Computed values

Task: estimate the r²SCAN+rVV10 result for the band of the N-H stretch of weakly hydrogen-bonded NH bonded to three Al (one mode per cell) at the reacting site after the step N-H* + SiMe3(NMe2) → N-SiMe3* + HNMe2 on AlN(101̄0) with 1 ML NH₂ atop surface Al and 1 ML H atop surface N (one per site) (simulation cell of 0.9 nm²) (remark: not checked against measurements; the product may have lower forms).
Answer: infrared intensity (per cell, field normal to the surface) 8.4 km/mol

Task: estimate the r²SCAN+rVV10 + transition-state theory with a kT/h prefactor result for a Si dangling bond (backed by two Si and one Ge, a centre of the Pb family) near the interface of SiO₂ on Si₀.₇₅Ge₀.₂₅(001) pseudomorphic to Si (0.9 Å into the Si0.75Ge0.25 from interface 1, total charge 0, reaction: Si• + H2O → Si-OH + H) (remark: one path at one site in one model; the released atom ends up bonded, not free; not checked against measurements).
Answer: log10 of the zero-point-corrected forward rate per second (at 125 °C) 2.8 and log10 of the zero-point-corrected forward rate per second (at 400 °C) 7.2

Task: estimate the r²SCAN+rVV10 result for the band of the rock of SiH2 bonded to two Si (mixed with the wag of H bonded to two Si; motion of the slab's own bonds; the higher in wavenumber of 2 such; one mode per cell) at the reacting site after the step Si2H6(g) → Si2H5* + H* (at the two atoms of one dimer (bare Si and bare Si)) on clean Si0.75Ge0.25(001)-2×1 (simulation cell of 2.4 nm²) (remark: the product may have lower forms).
Answer: share of the named motion in the band 26 %

Task: estimate the optB88-vdW//rev-vdW-DF2 result for the elementary step cyclo[CCHCHCHCHCH]_ads → cyclo[CCCHCHCHCH]_ads + H_ads at the Si-terminated Mo₃Si(110) surface (remark: not checked against measurements).
Answer: reaction energy (each species adsorbed separately) 0.41 eV